DFT results

crystal; symmetry; case; functional; remark; result
α-cristobalite SiO2(101) surface with 4.9 single silanols/nm²; -; etch step (*O)3SiCl + HCl(g) + H2O(g) → (*O)2SiCl2 + *OH + H2O(g) (HCl breaking the Si-O back bond, with H2O as the proton's relay), lateral cell size: 1.63 nm²; r2SCAN+rVV10; -; "highest occupied level of the slab relative to the vacuum level before reaction -8.23 eV; lowest unoccupied level of the slab relative to the vacuum level before reaction -1.58 eV; difference in outward supercell dipole between the transition state and the starting surface (TS minus surface) 0.24 e Å"
cobalt monosilicide (CoSi); P2_13; V_Co–Br complex, bromine with 7 Si and 6 Co in its coordination shell; r2SCAN meta-GGA; -; "closest Br-Si contact 2.41 Å; closest Br-Co contact 2.52 Å; distance from Br to the nearest ideal Co lattice site (vacant) 0.53 Å"
SiGe (F-43m) with Mn on 6.25% of the Ge sites (1.5×10²¹ cm⁻³); -; ordered alloy, periodic array of neutral dopants, at the undoped r2SCAN lattice, no spin-orbit coupling; r2SCAN meta-GGA; "not checked against measurements; its carriers are neither clearly free nor bound"; L-valley offset from the conduction band edge in the undoped material 0.421 eV
regular interfacial Si-N bond at polar 4H-SiC faces covered by nitrided SiO2; -; 0.3 Å into the amorphous SiO2 from interface 1, the Si face, (0001), of 4H-SiC against nitrided SiO2, total charge 0, reaction: among the atoms of Si-N + HCl, a step that breaks Si-C and Cl-H and forms Si-Cl, Si-C and N-H; r2SCAN + harmonic transition-state theory; "one path at one site in one model; a more direct path may be much lower; more than one step, with one saddle converged; the reactants have a lower arrangement; only H's modes are counted; no tunnelling; not checked against measurements"; "hydrogen-to-deuterium isotope effect on the forward reaction rate at 125 °C 2.0; hydrogen-to-deuterium isotope effect on the forward reaction rate at 400 °C 1.7"